rhombohedral zirconium niobium oxide (Zr₃NbO) [R3̄m, #166], N substitutional on O, 1 in 7 by SevenNet-l3i5 (machine-learned potential) -> substitution energy 2.23 eV
pyrite-type palladium dinitride, Br substitutional on N, 1 in 32 by HSE06 (remark: doubtful: it includes the strain energy of another functional's geometry) -> substitution energy 1.92 eV
tetragonal lanthanum indium telluride (La₄InTe₃) [I4/mmm, #139], Pb substitutional on In, 1 in 4 by r²SCAN+SOC (remark: doubtful: it includes the strain energy of another functional's geometry) -> substitution energy -0.75 eV
tetragonal Ag₆SiSO₈ [I4₁/amd, #141], Nb substitutional on Ag (5-fold site), 1 in 12 by r²SCAN+D3(BJ) (remark: doubtful) -> substitution energy -1.85 eV